First-principles data

Calculations on the reaction Mo(PhEt)2 → C16H19Mo* + H* (by C-H scission, on the surface's metal atoms; Mo(PhEt)2 = bis(ethylbenzene)molybdenum) on bare (100) face of TiN (1.16 nm² cell) with rev-vdW-DF2//r2SCAN+rVV10 (remark: not checked against measurements; a structure isn't fully relaxed) yield a reaction energy from the separated reactants to the adsorbed products of 0.09 eV.

With r2SCAN+rVV10, we obtain for the ligand transfer F* + Hacac → acac* + HF, which hands acac to a top Al atom (originally bonded to 2 O and 2 F) on fluorinated α-Al2O3(0001), with 10.2 F per nm² (1.37 nm² cell) (remark: the starting site has a lower form) an O-Al separation at the saddle point (bond formed in the reaction) of 2.07 Å, a H-F separation at the saddle point (bond formed in the reaction) of 1.18 Å, a hydrogen-oxygen distance in the transition-state geometry, for the bond that breaks of 1.17 Å, a fluorine-aluminum distance in the transition-state geometry, for the bond that breaks of 1.87 Å and a lower bound on the imaginary-mode wavenumber of the transition state of 389 cm^-1.

Calculations on the gas-phase reaction SeClI → SeCl + I with CCSD(T)//PBE0-D3(BJ) (remark: spin-orbit coupling is treated only roughly) yield a bond-breaking enthalpy at 298 K of 153.1 kJ mol⁻¹.

With transition-state theory on r2SCAN+rVV10, we obtain for the reaction N-H* + SiH(NMe2)3 → N-SiH(NMe2)2* + HNMe2 (SiH(NMe2)3 = tris(dimethylamino)silane) on amorphous Si3N4 film surface with NH2 and NH site densities of 4.3 and 4.3 nm⁻², respectively (1.16 nm² cell, gas at 10 Pa) (remark: this method missed its lab check on sticking probabilities; its edge-sharing tetrahedra may be unusually reactive; one patch of a glass that a learned potential made; the adsorbed and transition states count from slightly different forms of the surface; the slab has a lower form) an Arrhenius activation energy of the reaction from the adsorbed state at 250 °C of 1.19 eV, a log10 of the pre-exponential factor for the reaction from the adsorbed state in s⁻¹ at 250 °C of 11.5 and a base-10 logarithm of the unimolecular rate constant from the adsorbed state in s⁻¹ at 250 °C of 0.1.

Calculations on rocksalt-structured GaN with substitutional Er at a cation fraction of 4.17% (stress-free, one quasi-random Ga46Er2N48 cell) with r2SCAN+rVV10 yield a volume/cation of 19.11 Å^3.

Calculations on a freestanding (111)-oriented monoclinic HfO2 (P21/c) thin film with a thickness of 5 cation layers (with 1 NH3 taken up on each face per 49 Å² cell) with r2SCAN on r2SCAN+rVV10 geometries (remark: not checked against measurements; sensitive to the arrangement of H) yield an absolute value of the vacuum-level discontinuity across the film of 0.00 eV.

With CCSD(T)//ωB97X-D3(BJ), we obtain for the gas-phase dissociative electron attachment e⁻ + C2HF3 → CHF=CF⁻ + F (parent molecule: trifluoroethylene) (remark: not checked against measurements) a 0 K thermochemical threshold energy of 3.41 eV.

With transition-state theory on HSE06-D3(BJ)//r2SCAN+rVV10, we obtain for the reaction Ru(C5H5)* + H2 → RuH(C5H5)* + H* (with that H on an atom that held the fragment) on methylated amorphous SiO2 (a model of SiOCH), with 2.8 Si-CH3 and 1.4 OH per nm², carrying the product of O-H* + RuCp2 → O-Ru(C5H5)* + CpH (1.45 nm² cell, gas at 10 Pa) (remark: not checked against measurements; one patch of a glass that a learned potential made; the slab may have a lower form) a base-10 logarithm of the unimolecular rate constant from the adsorbed state in s⁻¹ at 250 °C of 4.8.